Calculated properties

Crystal; System; Theory; Remark; Mean bond distance around Sc [Å]; Shortest Sc bond length [Å]; Sc effective coordination number; max. Sc displacement from ideal site [Å]; max. O displacement from ideal site [Å]
Bi/Sc co-doped BaTiO3 perovskite (4 Bi replacing Ba and 4 Sc replacing Ti per 8 f.u.); one SQS cell, zero stress, Cc symmetry; r2SCAN+rVV10; not checked against measurements; 2.080; 2.016; 5.7; 0.23; 0.35